Calculated properties

## tetragonal Hf-In-Sn compound Hf4InSn [#124]
HSEsol results
DOS near EF (about ±0.4 eV): 0.541 states/eV per atom

## eta2-AlCu, gallium substitutional on aluminum (Ga_Al) (next to 5 Al and 6 Cu), sublattice concentration 1/15
HSE06 results
remark: doubtful
DOS near EF (about ±0.4 eV): 0.158 states/eV per atom

## monoclinic Mn-Fe-Pt-Ni compound Mn2Fe3Pt3Ni8 [#6], silver substitutional on manganese (Ag_Mn) (next to 1 Fe, 1 Mn, 8 Ni and 2 Pt), sublattice concentration 1/4
r2SCAN results
DOS near EF (about ±0.4 eV): 0.642 states/eV per atom
degree of spin polarisation around EF: -50.33 %
net magnetic moment of the simulation cell (spin only): 43.6 Bohr magnetons
largest on-site spin moment: 3.902 Bohr magnetons

## cubic lithium copper silicide (LiCu2Si) [#225]
r²SCAN+rVV10 results
DOS near EF (about ±0.4 eV): 0.206 states/eV per atom